Simulation summary

[PET-OMAD-S+D3(BJ) (machine-learned potential)] rhombohedral AlIn₄P₂Sb₃ (R3m, #160) (remark: without LO-TO splitting): highest phonon wavenumber at q = 0 (without LO–TO splitting) = 342 1/cm
[MACE-MPA-0 (machine-learned potential)] Sc2In2AlN5 (R3m) (remark: without LO-TO splitting): highest phonon wavenumber at q = 0 (without LO–TO splitting) = 637 1/cm